formula & symmetry & system & functional & remark & result \\
\hline
α-beryllium oxide & - & F on the O site, net spin 1 μB at charge -2 and 0 μB at charge -3, in a metastable form at charge -3 & HISS + one-dimensional multiphonon theory with HSE06 coupling & one charge is never the lowest (negative U); the repulsion is overstated; such values missed their lab check badly, and real capture can be far faster & electron capture cross section by direct multiphonon emission at 300 K for the defect in charge state -2 1.7e-22 cm² \\
cubic zinc telluride & F$\bar{4}$3m, cubic & Te monovacancy, net spin 1 μB at charge +1 and 0 μB at charge 0 & HISS + one-dimensional multiphonon theory with HSE06 coupling & one charge is never the lowest (negative U); one vibration describes it poorly; from an extrapolated curve; such values missed their lab check badly, and real capture can be far faster & direct NMP hole capture cross section, 300 K, charge state 0 1.2e-14 cm² \\
sapphire (alumina) & - & Tc on the Al site, net spin 2 μB at charge +2 and 3 μB at charge +1 & HISS + one-dimensional multiphonon theory with HSE06 coupling & such values missed their lab check badly, and real capture can be far faster & direct NMP hole capture cross section, 300 K, charge state +1 2.4e-18 cm² \\
antiferrodistortive strontium titanate & - & Au on the Ti site, net spin 0 μB at charge -1 and 1 μB at charge -2 & DD-r2SCAN + one-dimensional multiphonon theory with HSE06 coupling & one charge is never the lowest (negative U); depends on the cell's size; may include a distortion of the host itself; from an extrapolated curve; other routes probably dominate; such values missed their lab check badly, and real capture can be far faster & direct NMP hole capture cross section, 300 K, charge state -2 2.9e-19 cm² \\
diamond cubic silicon & - & complex formed by an interstitial F atom and an interstitial O atom, net spin 0 μB at charge +1 and 1 μB at charge 0 & HISS + one-dimensional multiphonon theory with HSE06 coupling & one charge is never the lowest (negative U); such values missed their lab check badly, and real capture can be far faster & direct NMP hole capture cross section, 300 K, charge state 0 3.9e-22 cm² \\
wurtzite zinc oxide & - & Sb on the Zn site, net spin 0 μB at charge +3 and 1 μB at charge +2, in a metastable form at charge +2 & DD-r2SCAN + one-dimensional multiphonon theory with HSE06 coupling & one charge is never the lowest (negative U); from an extrapolated curve; near or past the s-wave limit, so it only shows fast capture; such values missed their lab check badly, and real capture can be far faster & electron capture cross section by direct multiphonon emission at 300 K for the defect in charge state +3 1.2e-11 cm² \\
ZrSiO4 & I41/amd & vacancy of Si, net spin 0 μB at charge -2 and 1 μB at charge -3, in a metastable form at charge -3 & DD-r2SCAN + one-dimensional multiphonon theory with HSE06 coupling & one charge is never the lowest (negative U); the repulsion is overstated; such values missed their lab check badly, and real capture can be far faster & electron capture cross section by direct multiphonon emission at 300 K for the defect in charge state -2 2.6e-22 cm² \\
monoclinic hafnium oxide & P2$_{1}$/c, monoclinic & complex formed by Ti on the Hf site and an interstitial N atom, net spin 0 μB at charge +1 and 1 μB at charge 0, in a metastable form at charge +1 & HSE06 + one-dimensional multiphonon theory & one charge is never the lowest (negative U); the host also self-traps holes; depends on where the coupling is taken; such values missed their lab check badly, and real capture can be far faster & direct NMP hole capture cross section, 300 K, charge state 0 2.5e-15 cm²; direct NMP hole capture cross section, 150 K, charge state 0 2.5e-15 cm²; direct NMP hole capture cross section, 450 K, charge state 0 2.7e-15 cm²; hole capture coefficient C$_{p}$ at 300 K by direct multiphonon capture, initial charge state 0 1.6e-08 cm³/s; activation energy of the hole capture cross section near 300 K for charge state 0 0.00 eV \\
4H-silicon carbide & - & complex formed by Mg on the Si site and Mg on the Si site, on the hexagonal site of Si and the quasi-cubic site of Si, net spin 2 μB at charge 0 and 3 μB at charge -1, in a metastable form at charge 0 & r2SCAN + one-dimensional multiphonon theory with HSE06 coupling & may be a broken-symmetry spin state; the spin is unsure; near or past the s-wave limit, so it only shows fast capture; such values missed their lab check badly, and real capture can be far faster & direct NMP hole capture cross section, 300 K, charge state -1 2.1e-13 cm² \\
ordered Hf$_{0.5}$Zr$_{0.5}$O$_{2}$ & Pc, monoclinic & complex formed by Y on the Zr site and an O monovacancy, on the O site with 1 Hf + 2 Zr neighbours at a mean 2.11 Å, net spin 1 μB at charge -2 and 0 μB at charge -3 & HISS + one-dimensional multiphonon theory with HSE06 coupling & one charge is never the lowest (negative U); the pair isn't bound at some charges; such values missed their lab check badly, and real capture can be far faster & electron capture cross section by direct multiphonon emission at 300 K for the defect in charge state -2 1.7e-18 cm² \\
β-silicon nitride & - & complex formed by a N monovacancy and an interstitial H atom, on the N site with 3 Si neighbours at a mean 1.74 Å, net spin 0 μB at charge 0 and 1 μB at charge -1, in a metastable form at charge 0 & r2SCAN + one-dimensional multiphonon theory with HSE06 coupling & one charge is never the lowest (negative U); from an extrapolated curve; depends on where the coupling is taken; such values missed their lab check badly, and real capture can be far faster & electron capture cross section by direct multiphonon emission at 300 K for the defect in charge state 0 1.8e-15 cm² \\
monoclinic IGZO & P2/m, monoclinic & complex formed by a Ga-on-Zn antisite and an In monovacancy, with its cations ordered, on the In site with 6 O neighbours at a mean 2.19 Å, net spin 2 μB at charge +2 and 1 μB at charge +1 & DD-r2SCAN + one-dimensional multiphonon theory with HSE06 coupling & the same atoms are lower as another defect; from an extrapolated curve; other routes probably dominate; such values missed their lab check badly, and real capture can be far faster & electron capture cross section by direct multiphonon emission at 300 K for the defect in charge state +2 2.4e-19 cm² \\
bixbyite In2O3 & Ia-3 & Co on In's site, on the In site with 6 O neighbours at a mean 2.18 Å, net spin 3 μB at charge +1 and 4 μB at charge 0, in a metastable form at charge +1 & HSE06 + one-dimensional multiphonon theory & other routes probably dominate; such values missed their lab check badly, and real capture can be far faster & electron capture cross section by direct multiphonon emission at 300 K for the defect in charge state +1 9.1e-17 cm²; electron capture cross section by direct multiphonon emission at 150 K for the defect in charge state +1 4.2e-17 cm²; electron capture cross section by direct multiphonon emission at 450 K for the defect in charge state +1 1.7e-16 cm²; nonradiative electron capture coefficient at 300 K, direct multiphonon emission, for a center initially in charge state +1 2.3e-09 cm³/s; thermal activation energy of σ$_{n}$ near 300 K, electron capture at q = +1 0.04 eV \\
zinc-blende indium phosphide & - & Pd on the In site, net spin 2 μB at charge -1 and 1 μB at charge -2 & DD-r2SCAN + one-dimensional multiphonon theory with HSE06 coupling & the spin is unsure; from an extrapolated curve; other routes probably dominate; such values missed their lab check badly, and real capture can be far faster & electron capture cross section by direct multiphonon emission at 300 K for the defect in charge state -1 5.2e-20 cm² \\
anatase (titanium dioxide) & - & Mn on the Ti site, net spin 3 μB at charge 0 and 4 μB at charge -1 & DD-r2SCAN + one-dimensional multiphonon theory with HSE06 coupling & other routes probably dominate; such values missed their lab check badly, and real capture can be far faster & electron capture cross section by direct multiphonon emission at 300 K for the defect in charge state 0 6.5e-20 cm² \\
cubic gallium antimonide & - & Sb-on-Ga antisite, net spin 0 μB at charge +2 and 1 μB at charge +1 & r2SCAN + one-dimensional multiphonon theory with HSE06 coupling & other routes probably dominate; depends on where the coupling is taken; such values missed their lab check badly, and real capture can be far faster & direct NMP hole capture cross section, 300 K, charge state +1 1.4e-17 cm² \\
monoclinic zirconia & - & interstitial C atom, net spin 1 μB at charge -1 and 0 μB at charge -2, in a metastable form at charge -1 & HSE06 + one-dimensional multiphonon theory & one charge is never the lowest (negative U); the host also self-traps holes; from an extrapolated curve; other routes probably dominate; such values missed their lab check badly, and real capture can be far faster & direct NMP hole capture cross section, 300 K, charge state -2 8.8e-24 cm²; direct NMP hole capture cross section, 150 K, charge state -2 1.5e-24 cm²; direct NMP hole capture cross section, 450 K, charge state -2 1.1e-22 cm²; hole capture coefficient C$_{p}$ at 300 K by direct multiphonon capture, initial charge state -2 5.6e-17 cm³/s; activation energy of the hole capture cross section near 300 K for charge state -2 0.13 eV \\
wurtzite GaN & P63mc & Si on Ga's site next to a vacancy of Ga, net spin 2 μB at charge 0 and 1 μB at charge -1 & r2SCAN + one-dimensional multiphonon theory with HSE06 coupling & the spin is unsure; other routes probably dominate; such values missed their lab check badly, and real capture can be far faster & direct NMP hole capture cross section, 300 K, charge state -1 1.2e-16 cm² \\
zinc-blende Si$_{0.5}$Ge$_{0.5}$ & - & complex formed by C on the Si site and an interstitial H atom, an ordered alloy, net spin 0 μB at charge +1 and 1 μB at charge 0 & HISS + one-dimensional multiphonon theory with HSE06 coupling & the same atoms are lower as another defect; such values missed their lab check badly, and real capture can be far faster & direct NMP hole capture cross section, 300 K, charge state 0 3.4e-15 cm² \\
rutile germanium dioxide & - & O monovacancy, net spin 1 μB at charge +1 and 0 μB at charge 0 & r2SCAN + one-dimensional multiphonon theory with HSE06 coupling & one charge is never the lowest (negative U); from an extrapolated curve; other routes probably dominate; depends on where the coupling is taken; such values missed their lab check badly, and real capture can be far faster & direct NMP hole capture cross section, 300 K, charge state 0 2.6e-19 cm² \\
c-boron nitride & - & Mn on the B site, net spin 2 μB at charge +2 and 1 μB at charge +1 & DD-r2SCAN + one-dimensional multiphonon theory with HSE06 coupling & other routes probably dominate; such values missed their lab check badly, and real capture can be far faster & direct NMP hole capture cross section, 300 K, charge state +1 1.2e-22 cm² \\
cubic Y2O3 & Ia-3 & Bi on Y's site, on the Y site with 6 O neighbours at a mean 2.28 Å, net spin 1 μB at charge +1 and 0 μB at charge 0 & DD-r2SCAN + one-dimensional multiphonon theory with HSE06 coupling & one charge is never the lowest (negative U); the host also self-traps holes; such values missed their lab check badly, and real capture can be far faster & direct NMP hole capture cross section, 300 K, charge state 0 1.1e-19 cm² \\
beta-gallium oxide & C2/m, monoclinic & Pd on the Ga site, on the Ga site with 6 O neighbours at a mean 2.00 Å, net spin 1 μB at charge 0 and 2 μB at charge -1 & DD-r2SCAN + one-dimensional multiphonon theory with HSE06 coupling & such values missed their lab check badly, and real capture can be far faster & electron capture cross section by direct multiphonon emission at 300 K for the defect in charge state 0 2.2e-16 cm² \\
HfSiO4 & I41/amd & Sc on Hf's site, net spin 1 μB at charge 0 and 0 μB at charge -1 & HISS + one-dimensional multiphonon theory with HSE06 coupling & the same atoms are lower as another defect; from an extrapolated curve; near or past the s-wave limit, so it only shows fast capture; such values missed their lab check badly, and real capture can be far faster & direct NMP hole capture cross section, 300 K, charge state -1 3.6e-13 cm² \\